When a neutral Sn-on-S antisite in SnPbSTe (R3m) (periodic cell with 28 atoms) is calculated with r2SCAN meta-GGA, the computed energy gap between occupied and unoccupied states is 0.000 eV. When a substitutional Al impurity at the Si site (site 1 of 2) in MgSiO3 (Imm2) (with 16.7% aluminum) is calculated with B3LYP, the computed energy gap between occupied and unoccupied states is 0.000 eV. When a neutral Sn vacancy in Sc2SnTe4 (R-3m) (periodic cell with 28 atoms) is calculated with rev-vdW-DF2, the computed energy gap between occupied and unoccupied states is 0.000 eV. We ran r2SCAN+rVV10 on a substitutional As impurity at the S site (next to 3 Ti) in ordered Hf0.5Ti0.5S2 (P-3m1) (1-in-16 replacement) and found that its computed energy gap between occupied and unoccupied states is 0.000 eV. We ran DFT (PBE) on InGaAsBi (R3m) and found that its computed energy gap between occupied and unoccupied states is 0.000 eV. When Sn2Sb2Te5 (R3m) is calculated with LAK, the computed energy gap between occupied and unoccupied states is 0.000 eV. We ran rev-vdW-DF2 on SnSb2Te4 (R-3m) and found that its computed energy gap between occupied and unoccupied states is 0.083 eV. When a substitutional Pb impurity at the In site in In2S3 (R-3c) (1-in-12 replacement) is calculated with WC, the computed energy gap between occupied and unoccupied states is 0.000 eV. We ran DFT (PBE) on a neutral Si vacancy (site 4 of 9) in ordered Ge0.1Si0.9 (R3m) (periodic cell with 30 atoms) and found that its computed energy gap between occupied and unoccupied states is 0.000 eV. We ran optB86b-vdW on Sb substituting for Sn in SiSn (F-43m) (1 in 16) and found that its computed energy gap between occupied and unoccupied states is 0.000 eV. We ran PBE+U on a substitutional Mn impurity at the Zn site in ordered Mg0.5Zn0.5O (R3m) (1-in-7 replacement) and found that its computed energy gap between occupied and unoccupied states is 1.196 eV. When a neutral O vacancy (2-fold site) in SnHfSi2O8 (I-4m2) (periodic cell with 36 atoms) is calculated with HSE06@PBE, the computed energy gap between occupied and unoccupied states is 1.901 eV. We ran PBEsol+D3 on Sb2Te3 (R-3m) and found that its computed energy gap between occupied and unoccupied states is 0.038 eV. When a substitutional Sb impurity at the Ge site in SnGeSi2O8 (C2) (1-in-4 replacement) is calculated with PBE0, the computed energy gap between occupied and unoccupied states is 2.709 eV, the total magnetic moment per cell is 1 Bohr magnetons and the highest spin magnetic moment among all atomic sites is 0.207 Bohr magnetons. When a neutral Bi vacancy (next to 3 Bi and 3 Se) in laitakarite (Bi4Se3) (periodic cell with 28 atoms) is calculated with PBE+D3(BJ), the computed energy gap between occupied and unoccupied states is 0.000 eV. When a neutral Te vacancy in MoWS3Te (P3m1) (periodic cell with 24 atoms) is calculated with DFT-LDA, the computed energy gap between occupied and unoccupied states is 0.091 eV.